According to r2SCAN, AlNi2Lu2 (No. 71) has a ρ of 9.39 g/cm^3, an energy relative to the most stable decomposition products of -14 meV atom⁻¹, an E_coh per atom of 4.89 eV atom⁻¹ and an electronic DOS g(E_F) of 0.53 per eV per atom.

According to r2SCAN+rVV10, ZnBa2Br3Cl3 (No. 143) has a ΔE_f of -2.21 eV atom⁻¹.

According to r2SCAN+rVV10, TiCs2OF4 (No. 129) has a net magnetic moment μ of 0.00 Bohr magnetons per atom.

At the r2SCAN+D4 level, BiLiSeBr2 (No. 63) shows a frequency of the lowest-lying optical mode of -27 1/cm and a highest phonon frequency at Γ with the non-analytical term correction of 434 1/cm.

According to r2SCAN, CaRuAsF (P4/nmm) has a cell volume per atom of 16.6 Å^3/atom.

At the r2SCAN level, TaTiC2 (No. 166) shows a net magnetic moment μ of 0.00 Bohr magnetons per atom.

At the phonons alone in PBEsol, at 300 K level, Sn2Y (No. 63) shows an electron MFP at 300 K of 8.5 nm.

At the r2SCAN+rVV10 level, GaPd5CsTe2 (No. 123) shows a net magnetic moment μ of 0.00 Bohr magnetons per atom.